Simulation summary

Within DFT (PBEsol), PdCu3 (I4/mmm, No. 139) is found to have a bulk resistivity at room temperature of 2.1 μΩ·cm.
Within DFT (PBEsol), CaLaIrCu (P3m1) is found to have a bulk resistivity at room temperature of 27.9 μΩ·cm.
Within DFT (PBEsol), Ta2MoCB2 (Pm, No. 6) is found to have a bulk resistivity at room temperature of 44.8 μΩ·cm.
TiNbCu3Al3 (P4mm, No. 99) was studied in DFT (PBEsol), where its bulk resistivity at room temperature equals 58.9 μΩ·cm.
W2IrRh (P4/mmm, No. 123) was studied in DFT (PBEsol), where its bulk resistivity at room temperature equals 7.6 μΩ·cm.
Within r2SCAN meta-GGA, Zr2PdSi2 (P4/mbm, No. 127) is found to have a bulk resistivity at room temperature of 58.0 μΩ·cm.
Within DFT (PBEsol), SrIrNiP2 (I-4m2) (on the lattice of CaIrNiP2) is found to have a bulk resistivity at room temperature of 45.3 μΩ·cm.
Within DFT (PBEsol), MoPd (Pmma, No. 51) is found to have a bulk resistivity at room temperature of 18.4 μΩ·cm.
Within DFT (PBEsol), Sc3Ir2Sn3 (P-62m, No. 189) is found to have a bulk resistivity at room temperature of 20.6 μΩ·cm.
Within r2SCAN meta-GGA, Mg4LaSi3 (P4/mmm, No. 123) (keeping the Mg4LaGa3 lattice) is found to have a bulk resistivity at room temperature of 41.8 μΩ·cm.
Within r2SCAN meta-GGA, LaPdIn2Si (Imm2, No. 44) is found to have a bulk resistivity at room temperature of 34.3 μΩ·cm.
Within DFT (PBEsol), Sc3Ru2Ir (P4/mmm) is found to have a bulk resistivity at room temperature of 5.7 μΩ·cm.
Hf2Nb2N3 (I4/mmm, No. 139) was studied in DFT (PBEsol), where its bulk resistivity at room temperature equals 22.4 μΩ·cm.
MgLaAgAu (R3m, No. 160) was studied in r2SCAN meta-GGA, where its bulk resistivity at room temperature equals 22.1 μΩ·cm.
Within DFT (PBEsol), Hf2ZrVN4 (P3m1, No. 156) (keeping the Hf2ZrTaN4 lattice) is found to have a bulk resistivity at room temperature of 79.5 μΩ·cm.
Ti2RuZn (P4/mmm, No. 123) was studied in DFT (PBEsol), where its bulk resistivity at room temperature equals 21.6 μΩ·cm.